LaAlO3 (Imma) (-1% biaxial strain in the (001) plane) was studied in DFT-LDA (remark: doubtful), where its hole mass (harmonic mean over directions) equals 1.003 m_e. ordered CdS$_{0.5}$Se$_{0.5}$ (No. 156) (+2.25% (11$\bar{2}$0) biaxial strain, out-of-plane dimension fixed) was studied in DFT (PBEsol), where its hole mass (harmonic mean over directions) equals 0.240 m_e and its mean in-plane stress, positive in tension equals 2.600 GPa. GeSiAs$_2$O (No. 9) (keeping the GeSiSb$_2$O lattice) was studied in r2SCAN+D3(BJ), where its hole mass (harmonic mean over directions) equals 0.786 m_e. Within DFT (PBEsol), NbLa$_3$O$_7$ (No. 63) (uniaxial strain ∥ [100]: +1.2%) is found to have a hole mass (harmonic mean over directions) of 2.053 m_e.